Calculated properties

We ran PET-MAD-S 1.6 (machine-learned potential) on NbP (space group P63/mmc) (started as NiAs type) and found that its average volume per atom is 15.9 Å3/atom.
When W₂Se₃Te (space group P3m1, No. 156) is calculated with rev-vdW-DF2, the average volume per atom is 21.7 Å3/atom.